DFT results

the aqueous conversion of [MoF4(H2O)2] (octahedral, triplet) to [MoF4(H2O)3] (capped octahedral, triplet) (equation balanced using liquid H2O) was studied in ωB97M-V/SMD//B3LYP-D4 with 12 explicit outer waters and a learned potential's vibrations (remark: not checked against measurements; unsure by about 10 kJ/mol), where its standard Gibbs energy change at 25 °C equals 6.0 kJ mol⁻¹.
Within r2SCAN-D4/SMD//B3LYP-D4 with no outer waters, the aqueous conversion of [TaO(C6H4O2)(OH)2(H2O)]⁻ (distorted octahedral, singlet, ligand bound by 2 phenolic O) to [Ta(C6H4O2)(OH)4]⁻ (octahedral, singlet, ligand bound by 2 phenolic O) (balanced by liquid water; ligand, in any protonation state: catecholate) (remark: not checked against measurements) is found to have a standard Gibbs energy change at 25 °C of -3.5 kJ mol⁻¹.
the aqueous conversion of [Pb(C3H4N2)(H2O)3]²⁺ (distorted seesaw, singlet, ligand bound by 1 ring N, protonated at ring N) to [Pb(C3H4N2)(H2O)2]²⁺ (trigonal pyramidal, singlet, ligand bound by 1 ring N, protonated at ring N) (balanced by liquid water; ligand, in any protonation state: imidazole) was studied in PBE0-D3(BJ)/SMD//B3LYP-D4 with no outer waters (remark: not checked against measurements), where its standard Gibbs energy change at 25 °C equals 3.1 kJ mol⁻¹.
Within r2SCAN-D4/SMD//B3LYP-D4 with no outer waters, the aqueous conversion of [Co(C2O4)(H2O)4] (octahedral, quartet, ligand bound by 2 carboxyl O) to [Co(C2O4)(H2O)3] (trigonal bipyramidal, quartet, ligand bound by 2 carboxyl O) (balanced by liquid water; ligand, in any protonation state: oxalate) (remark: not checked against measurements) is found to have a standard Gibbs energy change at 25 °C of 24.9 kJ mol⁻¹.